Q: What does PBEsol ΔSCF on r2SCAN+rVV10 geometries give for a Ru atom (in O2Ru; bonded to 2 O, and to 2 Ru of the surface) of reacted RuO4 (split into O2Ru (on Ru) and 2 × O (on Ru)) on Ru(0001) with one hcp-bound O atom per four top-layer Ru atoms (2×2 periodicity) (coverage 0.99 per nm²) (remark: its lab check passed, but had no case like this; other products may be lower; less sure for a transition metal in a compound)?
A: The core-level Ru 3d5/2 binding energy (from the Fermi level, calibrated to one measured line) is 280.99 eV and the core-level Ru 3d5/2 binding-energy shift (relative to the substrate's own line) is 0.99 eV.